CaZnGe (P63/mmc, No. 194), copper at the zinc position (Cu_Zn), 1 in 8 | r²SCAN | DOS near EF (about ±0.4 eV) 0.186 states/eV per atom
NiCd3 (Pm-3m, No. 221) | GGA-PBEsol | DOS near EF (about ±0.4 eV) 0.449 states/eV per atom
Ti3IrO (I4/mcm, No. 140) | HSE | DOS near EF (about ±0.4 eV) 0.458 states/eV per atom
Nb13PtB14 (C2, No. 5) | GGA-PBEsol | DOS near EF (about ±0.4 eV) 0.315 states/eV per atom
delafossite PdCoO2, sodium at the palladium position (Na_Pd), 1 in 7 | r²SCAN | DOS near EF (about ±0.4 eV) 0.231 states/eV per atom
Li6Zn5Sn (Immm, No. 71) | AM05 (remark: doubtful: it relaxed to a cell whose proportions differ from the given one's by over 8%) | DOS near EF (about ±0.4 eV) 0.264 states/eV per atom
ScNbAs (P4/nmm), Hf substituting for Sc, 1 in 8 | HSE | DOS near EF (about ±0.4 eV) 0.367 states/eV per atom
Co2NiCu5 (Pmm2, No. 25), neutral cobalt on the copper site (Co_Cu) (site 4 of 5), 32-atom cell | r²SCAN | DOS near EF (about ±0.4 eV) 0.610 states/eV per atom | spin polarization ratio near the Fermi energy -46.75 % | total spin magnetic moment of the cell 17.42 μ_B | largest atomic spin magnetic moment 1.957 μ_B